Calculated properties

Task: estimate the PET-OMAD-S (machine-learned potential) result for Y2Ru4Ge2AsP [Amm2].
Answer: transverse speed of sound in a polycrystal 2.951 km/s and elastic Debye temperature 383.1 K

Task: estimate the LDA result for Au1 Li1 S1 [Cmcm, no. 63].
Answer: transverse speed of sound in a polycrystal 1.199 km/s and elastic Debye temperature 153.0 K

Task: estimate the GGA-PBEsol result for Mg2Sn2P3Sb [C2].
Answer: transverse speed of sound in a polycrystal 2.419 km/s and elastic Debye temperature 269.1 K

Q: What does r²SCAN give for In1 Se3 Y1 [P2_1/m, no. 11]?
A: The transverse speed of sound in a polycrystal is 1.516 km/s and the elastic Debye temperature is 160.7 K.